Computed values

[DFT (PBEsol)] Y3GeN (P4/mbm) (remark: the magnetic order is undecided): max. atomic moment = 0.06 μ_B, μ_0M_s = 0.06 T, magnitude of the spin polarization at the Fermi level = 7 %
[Meep, on r2SCAN+U with the gap of HSE06] copper tin oxide (Cu6SnO8) (Fm-3m): wire grid polarizer contrast ratio at 248 nm = 20.2 dB, WGP transmittance at 248 nm = 52 %
[rev-vdW-DF2] lithium nitride (LiN2) (P63/mmc): mass density = 2.00 g/cm^3, E_compound − E_competing phases = -42 meV atom⁻¹, Fermi-level density of states = 0.30 per eV per atom
[DFT (r2SCAN)] Mn3Cu13 (Im-3m): mass density = 8.47 g/cm^3, E_compound − E_competing phases = 40 meV atom⁻¹, atomisation energy per atom = 3.76 eV/atom, Fermi-level density of states = 0.40 per eV per atom
[DFT (r2SCAN)] In2Si2O7 (P21/c): E_f = -2.5 eV/atom
[r2SCAN+rVV10] Ag3Pb2Cl7 (Cm), (20-3) surface: surface formation energy = 0.4 J/m²
[Meep, on r2SCAN] Ca3Bi2V3O14 (P-1): wire grid polarizer contrast ratio at 365 nm = 1.9 dB, WGP transmittance at 365 nm = 92 %
[hybrid DFT (HSE06)] lutetium protactinium oxide (LuPaO4) (P4/mmm): calculated Eg (direct) = 4.25 eV, mass density = 10.44 g/cm^3, E_compound − E_competing phases = -119 meV atom⁻¹
[DFT (r2SCAN)] zirconium nitride (Zr6N5) (C2/m): lowest optical phonon frequency at Γ = 166 cm^-1, highest zone-centre vibrational wavenumber excluding the longitudinal-optical (LO) shift = 533 cm^-1
[B3LYP] rock-salt ZnO (Fm-3m): E_f = -1.5 eV/atom; vs observed: ZnO (wurtzite, P63mc): formation enthalpy -350 kJ/mol (300 K)
[r2SCAN+U, quasi-harmonic to first order] iron oxide (Fe9O10) (P-1): orientation-averaged CLTE at room temperature calculated with r²SCAN+U = 9.7 ×10⁻⁶ K⁻¹, mean αL (r²SCAN+U, 300–1000 K) = 11.1 ×10⁻⁶ K⁻¹, thermodynamic Grüneisen parameter at room temperature from r2SCAN with a Hubbard U correction = 1.42, product of volumetric thermal expansion coefficient and isothermal bulk modulus at room temperature (r2SCAN+U) = 4.64 MPa/K
[DFT (r2SCAN)] intermetallic Fe3Co2 (R-3m): E_f = -0.2 eV/atom
[optB86b-vdW] PbBrCl (Pnma): volume = 27 Å³ per atom
[DFT (r2SCAN)] Ag2MgSiSe3S (Cm): G-modulus = 16 GPa, Young's modulus = 43 GPa
[DFT (r2SCAN)] Zn2SiS4 (I-42m): LTC in the direction of easiest heat flow at room temperature from the phonon Boltzmann equation at the r2SCAN level = 16.40 W m-1 K-1
[AMSET without the carriers' screening of phonons (r2SCAN's bands fitted to HSE06's, with spin-orbit coupling)] ordered In0.75Al0.25P (I-42m), temperature: 900, bands: hse06, carriers: electrons, doping: 19: relative contribution of polar optical phonons to electron scattering in the pure crystal at 900 K = 94 %, electron POP scattering rate at 900 K (undoped crystal) = 48.1 per ps, AMSET n-type conductivity at 900 K for n = 10¹⁹ cm⁻³ = 214 S/cm, Seebeck coefficient calculated with AMSET at 900 K and an electron concentration of 10¹⁹ cm⁻³ = -215 μV K⁻¹